DFT results

formula & symmetry & case & functional & result \\
\hline
ScB3N4 & P-43m & - & MACE-MPA-0 (machine-learned potential) & volume per atom 7.8 Å^3/atom \\
chromium selenide Cr₃Se₄ & C2/m & fixed Cr₃Te₄ cell & hybrid DFT (HSE06) & maximum local spin moment 3.716 μ_B \\
Sn3GeO4 & Cm & - & rev-vdW-DF2 & volume per atom 17.2 Å^3/atom \\
In3ScAl2N6 & P31m & - & GW (G0W0 from PBE) & calculated E_g 1.92 eV \\